Simulation summary

Calculations on Co2RhRu (P4/mmm, No. 123) with PW91 (remark: doubtful: it includes the strain energy of another functional's geometry) yield an E_form of 0.17 eV atom⁻¹.
With DFT (PBE), we obtain for RhMn3N (Pm-3m, No. 221) (remark: doubtful: it includes the strain energy of another functional's geometry) an E_form of -0.08 eV atom⁻¹.
Calculations on Pb2FeHgO4 (P4/mmm) with r2SCAN meta-GGA (remark: doubtful: it includes the strain energy of another functional's geometry) yield an E_form of -1.05 eV atom⁻¹.
Calculations on SnAs2CSe5 (P3m1, No. 156) with DFT-LDA (remark: doubtful: it includes the strain energy of another functional's geometry) yield an E_form of 0.39 eV atom⁻¹.
With AM05, we obtain for BiGaInAg9 (P3m1, No. 156) an E_form of 0.02 eV atom⁻¹.
Calculations on ordered Sc0.375Ga0.25Al0.375N (Cm, No. 8) with SCAN (remark: doubtful: it includes the strain energy of another functional's geometry) yield an E_form of -1.36 eV atom⁻¹.
With r2SCAN meta-GGA, we obtain for NbVS4 (P21/c, No. 14) an E_form of -1.05 eV atom⁻¹.
With BLYP, we obtain for VNb3Ta2N6 (P3m1, No. 156) (ordered, space group P3m1, 5% unlike pairs) (remark: doubtful: it includes the strain energy of another functional's geometry) an E_form of -1.24 eV atom⁻¹.
With DFT (PBE), we obtain for Mn3Cr3As2 (C2, No. 5) an E_form of -0.01 eV atom⁻¹.
Calculations on PbAl2ZrO6 (R32) with r2SCAN meta-GGA yield an E_form of -2.79 eV atom⁻¹.
With DFT (PBEsol), we obtain for BaSrVSnO6 (P3m1) (remark: doubtful: it includes the strain energy of another functional's geometry) an E_form of -2.32 eV atom⁻¹.
With MACE-MPA-0 (machine-learned potential), we obtain for In3Li5O4 (C2/m) (remark: doubtful: it relaxed to a cell whose proportions differ from the given one's by over 8%) an E_form of -1.20 eV atom⁻¹.
With r2SCAN meta-GGA, we obtain for fluorite-type bismuth tetroxide an E_form of -0.95 eV atom⁻¹.
With rev-vdW-DF2, we obtain for ordered W0.5Mo0.5O3 (P21/m, No. 11) an E_form of -2.15 eV atom⁻¹.
Calculations on Al5GaN6 (P3m1, No. 156) with DFT (PBE) (remark: doubtful: it includes the strain energy of another functional's geometry) yield an E_form of -1.28 eV atom⁻¹.
Calculations on Sc7YN8 (P4/mmm, No. 123) with DFT-LDA yield an E_form of -2.35 eV atom⁻¹.